## bare RuAl(110), surface Ru atom (bonded to 6 Al and 4 Ru, and to 2 C of the adsorbate; 0.2 Å above the adsorbate-free surface's top heavy atom) beside intact adsorbed tricarbonyl(2,3-dimethylbutadiene)ruthenium, coverage 1.00 per nm²
PBEsol ΔSCF on r²SCAN+rVV10 geometries results
remark: its lab check passed, but had no case like this; its calibration, in a metal, may not carry over; at best metastable, as a reacted form is lower
binding energy Eb of the ruthenium 3d5/2 level with respect to the Fermi energy after calibration to one experimental line: 279.24 eV